DFT results

InGaZnO4 in a low-density amorphous state at 4.75 g/cm³, O atom (of a hydroxyl; neighbours Ga at 1.87 Å (which has 4 O), In at 2.19 Å (6 O), In at 2.60 Å (5 O); H at 0.993 Å; 0.99 Å from the defect) at interstitial H (charge +1; as a hydroxyl; nearest metals Ga at 2.3 Å, Ga at 2.6 Å, In at 2.7 Å, Ga at 2.9 Å and Ga at 3.1 Å) by r²SCAN with half a core hole (remark: such values missed their lab check; a learned potential made the glass; includes a lasting rearrangement of the glass) → change in oxygen K-edge X-ray absorption onset energy from that of the same atom without the defect 1.53 eV, O K-edge NEXAFS centroid shift referenced to the same atom without the defect 1.47 eV